[CCSD(T) at the basis limit] the insertion of AlCl into F3Si-NH2: dissociation energy of the complex back to reactants = 12.93 kJ/mol, energy of the insertion transition state relative to the free reactants = 84.23 kJ/mol, ΔrE = -69.95 kJ/mol
[ωB97M-V (Psi4, def2-TZVPD)] GeH2 insertion step at the H3Si–NH2 bond: dissociation energy of the complex back to reactants = 80.33 kJ/mol, energy of the insertion transition state relative to the free reactants = 1.53 kJ/mol, ΔrE = -112.57 kJ/mol
[CCSD(T) at the basis limit] SiF2 insertion step at the Cl3Si–AsH2 bond: dissociation energy of the complex back to reactants = 5.80 kJ/mol, energy of the insertion transition state relative to the free reactants = 91.43 kJ/mol, ΔrE = -122.61 kJ/mol
[MP2 (PySCF)] GeHF insertion step at the H3Si–NH2 bond: dissociation energy of the complex back to reactants = 74.36 kJ/mol, energy of the insertion transition state relative to the free reactants = 37.63 kJ/mol, ΔrE = -85.43 kJ/mol
[HSE06 (PySCF)] AlF insertion step at the H3Sn–OH bond: dissociation energy of the complex back to reactants = 71.06 kJ/mol, energy of the insertion transition state relative to the free reactants = -54.58 kJ/mol, ΔrE = -219.63 kJ/mol
[ωB97M-V (PySCF, def2-TZVPD)] Al(NH2) insertion step at the H3Si–NH2 bond: dissociation energy of the complex back to reactants = 22.44 kJ/mol, energy of the insertion transition state relative to the free reactants = 50.90 kJ/mol, ΔrE = -125.61 kJ/mol
[OrbMol (a learned potential, on PBE0 structures)] SiH(NH2) insertion step at the H3CH2Si–SH bond: dissociation energy of the complex back to reactants = 18.18 kJ/mol, energy of the insertion transition state relative to the free reactants = 31.32 kJ/mol, ΔrE = -145.14 kJ/mol
[MP2 (PySCF)] SnHF insertion step at the H3Si–PH2 bond: dissociation energy of the complex back to reactants = 62.30 kJ/mol, energy of the insertion transition state relative to the free reactants = 90.91 kJ/mol
[CCSD(T) at the basis limit] H3SiH2Si–F bond activation via Al(CH3) insertion: dissociation energy of the complex back to reactants = 8.03 kJ/mol, energy of the insertion transition state relative to the free reactants = 11.68 kJ/mol, ΔrE = -191.25 kJ/mol
[r²SCAN (Psi4)] SiHCl insertion step at the H3Ge–OH bond: dissociation energy of the complex back to reactants = 80.78 kJ/mol, energy of the insertion transition state relative to the free reactants = -67.63 kJ/mol, ΔrE = -295.87 kJ/mol
[ωB97M-V (PySCF, def2-TZVPD)] SiH(NH2) insertion step at the H3Si–PH2 bond: dissociation energy of the complex back to reactants = 14.30 kJ/mol, energy of the insertion transition state relative to the free reactants = 53.39 kJ/mol, ΔrE = -142.02 kJ/mol
[CCSD(T) (Psi4, jul-cc-pV(D+d)Z)] GaCl insertion step at the H3Sn–NH2 bond: dissociation energy of the complex back to reactants = 52.90 kJ/mol, energy of the insertion transition state relative to the free reactants = 48.94 kJ/mol, ΔrE = -80.45 kJ/mol
[OrbMol (a learned potential, on PBE0 structures)] SiCl(SiH3) insertion step at the H3Si–OH bond: dissociation energy of the complex back to reactants = 61.58 kJ/mol, energy of the insertion transition state relative to the free reactants = -23.98 kJ/mol, ΔrE = -192.27 kJ/mol
[CCSD(T) at the basis limit] the insertion of SiCl(NH2) into H3Si-I: dissociation energy of the complex back to reactants = 11.43 kJ/mol, energy of the insertion transition state relative to the free reactants = 50.18 kJ/mol, ΔrE = -127.70 kJ/mol
[CCSD(T) at the basis limit] AlH insertion step at the H3SiH2Si–OH bond: dissociation energy of the complex back to reactants = 50.41 kJ/mol, energy of the insertion transition state relative to the free reactants = -11.55 kJ/mol, ΔrE = -184.15 kJ/mol
[OrbMol (a learned potential, on PBE0 structures)] SiHF insertion step at the H3Si–NH2 bond: dissociation energy of the complex back to reactants = 76.89 kJ/mol, energy of the insertion transition state relative to the free reactants = -16.06 kJ/mol, ΔrE = -199.83 kJ/mol
[OrbMol (a learned potential, on PBE0 structures)] the insertion of Al(NH2) into H3Si-OCH3: dissociation energy of the complex back to reactants = 11.15 kJ/mol, energy of the insertion transition state relative to the free reactants = 36.63 kJ/mol, ΔrE = -130.66 kJ/mol
[OrbMol (a learned potential, on PBE0 structures)] H3SiH2Si–I bond activation via AlCl insertion: dissociation energy of the complex back to reactants = 21.83 kJ/mol, energy of the insertion transition state relative to the free reactants = 49.94 kJ/mol, ΔrE = -129.40 kJ/mol
[OrbMol (a learned potential, on PBE0 structures)] the insertion of AlF into H3Ge-NHSiH3: dissociation energy of the complex back to reactants = 24.35 kJ/mol, energy of the insertion transition state relative to the free reactants = 55.57 kJ/mol, ΔrE = -161.60 kJ/mol
[MP2 (PySCF)] AlF insertion step at the H3Ge–OSiH3 bond: dissociation energy of the complex back to reactants = 32.12 kJ/mol, energy of the insertion transition state relative to the free reactants = 11.28 kJ/mol, ΔrE = -213.93 kJ/mol
[ωB97M-V (PySCF)] AlF insertion step at the H3Sn–AsH2 bond: dissociation energy of the complex back to reactants = 11.34 kJ/mol, energy of the insertion transition state relative to the free reactants = 89.78 kJ/mol, ΔrE = -80.13 kJ/mol
[CCSD(T) at the basis limit] Al(SiH3) insertion step at the H3Si–OCH3 bond: dissociation energy of the complex back to reactants = 45.39 kJ/mol, energy of the insertion transition state relative to the free reactants = -15.86 kJ/mol, ΔrE = -172.88 kJ/mol
[ωB97M-V (PySCF, def2-TZVPD)] AlCl insertion step at the H3Si–OSiH3 bond: dissociation energy of the complex back to reactants = 16.14 kJ/mol, energy of the insertion transition state relative to the free reactants = 54.46 kJ/mol, ΔrE = -109.64 kJ/mol
[HSE06 (PySCF)] H3Si–F bond activation via SiF2 insertion: dissociation energy of the complex back to reactants = 9.46 kJ/mol, energy of the insertion transition state relative to the free reactants = 46.92 kJ/mol, ΔrE = -164.08 kJ/mol